First-principles data

| formula | symmetry | system | theory | result |
|---|---|---|---|---|
| Ge3Si2C | I-4m2 | +0.5% biaxial strain in the (001) plane | PBEsol | calculated band gap 0.00 eV |
| Ba2SrMg2P4 | C2/m | - | r2SCAN | theoretical density 3.727 g/cm^3; avg. NN distance rNN 2.713 Å; lattice constant a 16.46 Å; b 4.500 Å; lattice constant c 6.898 Å; conventional-cell β 111.2 degrees |
| Sr2PdAuN | P4/mmm | on the lattice of Sr2PdCuN | PBEsol | ρ0 × λ (∥ c) 15.70 10⁻¹⁶ Ω m² |
| MnAg2SnTe4 | I-42m | - | HSE06 | formation enthalpy -0.35 eV per atom |
| HfZr3Ni2 | P4mm | - | HSE06 | DOS within ~0.2 eV of EF 0.613 states/eV per atom |
| Zr2Ir | I4/mmm | - | r²SCAN+D3(BJ)+SOC | V/N 19.0 Å3/atom |
| Zr2PdPt3Al2 | P3m1 | on the lattice of Zr2PdNi3Al2 | r2SCAN | calculated band gap 0.00 eV |
| Co2Fe | C2/c | +2.4% uniaxial strain along [010], other dimensions held | r2SCAN | total magnetic moment per atom 2.07 μ_B/atom |